| crystal | method | result |
|---|---|---|
| CHCHCHCC* + O* -> CCHCHCC* + OH* on Mo (111) | rev-vdW-DF2 | breaking C-H bond distance at the TS 1.48 Å; r(H···O) of the newly forming bond in the transition structure 1.22 Å; TS imaginary mode frequency with a frozen slab (absolute value) 1380 1/cm; net QTAIM charge on the adsorbate in the transition state -3.12 e; ΔE_ZPE‡ for the forward reaction -0.14 eV |
| hydrogen loss from EtCp on Ru(101̄5) (EtCp_ad → cyclo[C(CH₂CH₃)CCHCHCH]_ad + H_ad) | rev-vdW-DF2 | breaking C-H bond distance at the TS 1.52 Å; TS imaginary mode frequency with a frozen slab (absolute value) 824 1/cm; net QTAIM charge on the adsorbate in the transition state -0.64 e; ΔE_ZPE‡ for the forward reaction -0.20 eV |